DFT results

compound  symmetry  system  functional  remark  defect formation enthalpy ΔHf [eV]
CaMg6Cu6  P6/mmm  neutral Mg monovacancy (VMg) (12-fold site), 39-atom supercell, elemental reference states  GAM  doubtful: it includes the strain energy of another functional's geometry  0.93
GaAl2BP4  P3m1  neutral Ga-on-P antisite defect (GaP) (next to 1 B), 32-atom supercell, elemental reference states  HSE06  doubtful: it includes the strain energy of another functional's geometry  2.65
Sr3La3ScSe8  R-3m  neutral Se monovacancy (VSe) (5-fold site), 30-atom supercell, elemental reference states  r2SCAN+SOC  doubtful: it includes the strain energy of another functional's geometry  5.06
WCr3  P4/mmm  neutral B interstitial, 32-atom cell, W-rich  PBEsol  -  0.79
Pb3SSeTe  P3m1  neutral Te monovacancy (VTe) (site 2 of 2), 36-atom supercell, elemental reference states  LDA  doubtful: it includes the strain energy of another functional's geometry  2.26
NiZn6  Cmcm  neutral Zn vacancy (next to 2 Ni and 9 Zn), 28-atom cell, Ni-rich  PBEsol  -  0.86
SnPtS2Se2  -  neutral Se monovacancy (VSe) (next to 1 Pt and 2 Sn) in a sheet, 36-atom supercell, elemental reference states  r²SCAN  -  1.35
MgLaCu2Ga2  C2/m  neutral La monovacancy (VLa), 24-atom supercell, elemental reference states  r2SCAN+SOC  doubtful: it includes the strain energy of another functional's geometry  3.89
anticotunnite Cs2S  -  neutral Kr in an interstitial position (Kr_i), Cs-rich environment, 48 atoms per supercell  r2SCAN+SOC  doubtful: it includes the strain energy of another functional's geometry  1.36
Pb4F7I  Cmcm  neutral Pb monovacancy (VPb) (4-fold site), 24-atom supercell, elemental reference states  SevenNet-l3i5 (machine-learned potential)  -  4.83
RbK2SbBr6  R3  neutral Rb monovacancy (VRb), 40-atom supercell, elemental reference states  r²SCAN  -  4.32
TaP  I41md  neutral native Ta interstitial (Ta_i), Ta-rich environment, 36 atoms per supercell  HSE06  doubtful: it includes the strain energy of another functional's geometry  6.96
CeCr2CSi2  P4/mmm  neutral C interstitial, 24-atom cell, from the pure elements  PBEsol  -  2.70
NbNi5  F-43m  neutral Nb vacancy, 24-atom cell, Nb-rich  PBEsol  -  5.19
CsK2Cu3Sb2  R-3m  neutral K interstitial, 32-atom cell, from the pure elements  PET-OMat-S (machine-learned potential)  -  0.61
BaAu2O2  I41/amd  neutral Ba monovacancy (VBa), 30-atom supercell, elemental reference states  LDA  doubtful: it includes the strain energy of another functional's geometry  6.93
V2Ni13  P-1  neutral V vacancy, 30-atom cell, Ni-rich  r²SCAN  doubtful  1.69
YSc2AlC  P4/mmm  neutral native Al interstitial (Al_i), 30-atom supercell, elemental reference states  LDA  doubtful: it includes the strain energy of another functional's geometry  0.51
Nb12Al3Sn  Pmmm  neutral Al monovacancy (VAl) (site 1 of 2), 32-atom supercell, elemental reference states  r²SCAN  -  4.11
ZrTi4N2  R-3m  neutral Zr-on-Ti antisite defect (ZrTi) (site 1 of 2), 28-atom supercell, elemental reference states  PBEsol  -  0.37
Mo3VSe8  Pmm2  neutral Se monovacancy (v_Se) (site 2 of 4), 24-atom supercell, elemental reference states  MACE-MPA-0 (machine-learned potential)  doubtful: it includes the strain energy of another functional's geometry  2.08
orthorhombic FeS2  -  neutral native Fe interstitial (Fe_i), Fe-rich environment, 24 atoms per supercell  r²SCAN  -  3.01
SrLa3Al8  Cm  neutral La vacancy (next to 12 Al, 1 La and 3 Sr), 36-atom cell, from the pure elements  AM05  doubtful: it includes the strain energy of another functional's geometry  2.26
Hf5Ta2C7  C2/m  neutral C monovacancy (VC) (site 4 of 4), 42-atom supercell, elemental reference states  r2SCAN+rVV10  doubtful: it includes the strain energy of another functional's geometry  1.56
LiRuBi2O6  R3  neutral Bi vacancy (site 1 of 2), 30-atom cell, from the pure elements  PBEsol  not the ground state; doubtful  3.61
V6WGe  Pm-3  neutral Ge monovacancy (v_Ge), 32-atom supercell, elemental reference states  r²SCAN  -  5.04
W3Mo  C2/m  neutral W vacancy (site 3 of 3), 32-atom cell, Mo-rich  LDA  doubtful: it includes the strain energy of another functional's geometry  3.62
Ta3Mo  I4/mmm  neutral Ta vacancy (site 2 of 3), 32-atom cell, Mo-rich  PET-OMat-S (machine-learned potential)  -  3.34
SrMg8Zn4  C2/m  neutral Zn monovacancy (VZn), 26-atom supercell, elemental reference states  r2SCAN+SOC  doubtful: it includes the strain energy of another functional's geometry  1.13
GeSiC  Cm  neutral C vacancy (site 1 of 2), 36-atom cell, from the pure elements  MACE-MPA-0 (machine-learned potential)  doubtful: it relaxed to a cell whose proportions differ from the given one's by over 8%  0.22
VCr2Mn3  P4/mmm  neutral Mn-on-vanadium antisite defect (Mn_V), 24-atom supercell, elemental reference states  SCAN  doubtful: it includes the strain energy of another functional's geometry  -2.26
YAsTe  P4/nmm  neutral Te monovacancy (VTe), 48-atom supercell, elemental reference states  r²SCAN  -  1.06